Calculated properties

Crystal	Space group	Method	Remark	Enthalpy of formation [eV per atom]
InGa3Sb3As	R3m	vdW-DF2	-	-0.19
La3Au2Ga2	C2/m	HSE06	-	-0.75
monoclinic Mo2ZrSe4Te2	Cm, #8	HSE06	doubtful: it includes the strain energy of another functional's geometry	-0.72
monoclinic Fe2LuYCGe2	Cm, #8	PET-OMat-S (machine-learned potential)	-	-0.62
monoclinic TaCa3O6	C2/m, #12	PBEsol	-	-2.88
monoclinic Sn7HfB4N4	Cm, #8	TPSS	doubtful: it includes the strain energy of another functional's geometry	0.16
orthorhombic TaLa2N3O	Immm, #71	r²SCAN	-	-2.02
AlInSe3	R3m	rev-vdW-DF2	-	-0.68
In3AlNAs3	R3m	SOGGA	doubtful: it includes the strain energy of another functional's geometry	0.05
tetragonal SnAlTa4	I422, #97	PBEsol	-	0.05
tetragonal Co4TaSc3	P4/mmm, #123	LDA	doubtful: it includes the strain energy of another functional's geometry	-0.36
cubic K3SbO4	P-43n, #218	LDA	doubtful: it includes the strain energy of another functional's geometry	-1.76
rhombohedral Sn2MgPb2Se5	R-3m, #166	r²SCAN	-	-0.69
MnAuCoGe	F-43m	HSE06	-	-0.17
hexagonal Ga3Pd2RhSc3	P-62m, #189	PBEsol	-	-0.88
orthorhombic Pb2CuBa	Cmcm, #63	GAM	-	-0.02
rhombohedral BiTi2As	R-3m, #166	PET-MAD-S 1.6 (machine-learned potential)	-	-0.60
MgZnSe2	Aem2	PET-MAD-S 1.6 (machine-learned potential)	-	-1.16
orthorhombic Zr2AlNaO6	Pmm2, #25	PBEsol	-	-2.89
monoclinic Rb6H4ClF	C2/m, #12	PET-MAD-S 1.6 (machine-learned potential)	-	-1.00
CdV2Se4	C2/m	TM	doubtful: it includes the strain energy of another functional's geometry	-0.66
orthorhombic Ti4MgCaO8	Amm2, #38	LDA	doubtful: it includes the strain energy of another functional's geometry	-3.33
orthorhombic C16H8S3	P212121, #19	HSE06+D3(BJ)	doubtful: it includes the strain energy of another functional's geometry	0.05
cubic SnRuLa3	Pm-3m, #221	PBEsol	-	-0.43
PbWS2Se2	P-3m1	vdW-DF3-opt1	-	-0.14
trigonal Fe2TiLaGe2	P-3m1, #164	r²SCAN	-	-0.48
NaClF6	R-3	r²SCAN	-	-1.19
rhombohedral MgLi4P2	R-3m, #166	MACE-MPA-0 (machine-learned potential)	-	-0.56
tetragonal Co2MgGe	P4/mmm, #123	PBEsol	-	-0.14
MnIrCoGe	F-43m	r²SCAN	-	-0.36
MoGaOF2	P4/mmm	r²SCAN	-	-1.61
monoclinic SnY2GeO7	Cm, #8	MACE-MPA-0 (machine-learned potential)	-	-2.67